Simulation summary

* gallium zinc oxide (amorphous, 5 Ga per 1 Zn), Ga atom (bonded to 4 O at 1.82 to 1.90 Å), pristine structure from quench run 6: LAK on r²SCAN geometries (remark: such values missed their lab check; a learned potential made the glass) NQCC C_Q for Ga-71 -13.4 MHz
* clean C54 TiSi₂(001) surface, surface Ti atom (bonded to 8 Si, and to Cl of the adsorbate; 0.1 Å above the adsorbate-free surface's top heavy atom; one of 2 alike) beside reacted MoCl5 (split into Cl3Mo (on Si and Ti) and 2 × Cl (on Ti)), coverage 0.64 × 10¹⁴ cm⁻²: r²SCAN ΔSCF on r²SCAN+rVV10 geometries (remark: its lab check passed, but had no case like this; the thin slab distorts; the surface is metastable, as it has a lower form; may be in another magnetic state; its calibration, in a metal, may not carry over; other products may be lower) Ti 2p3/2 binding energy (referenced to the Fermi level, calibrated to one measured line) 454.07 eV
* m-HfO₂, Si–W defect pair (SiHf–WHf), M_tot = 0 μ_B at q = +2, M_tot = 1 μ_B at q = +1: DFT-r2SCAN (remark: from an extrapolated curve; such barriers missed their lab check, and real ones can be far lower) classical barrier to electron trapping by the defect in charge state +2, from configuration-coordinate curves 0.45 eV
* AlAs (#216), (110) biaxial tension, equal in-plane strains, zero out-of-plane normal stress: DFT-r2SCAN length of the most stretched Al–As bond at 10% biaxial strain 2.675 Å, length of the most stretched Al–As bond at 12% biaxial strain 2.729 Å, length of the most stretched Al–As bond at 14% biaxial strain 2.784 Å, length of the most stretched Al–As bond at 16% biaxial strain 2.848 Å, length of the most stretched Al–As bond at 18% biaxial strain 2.913 Å, length of the most stretched Al–As bond at 20% biaxial strain 2.982 Å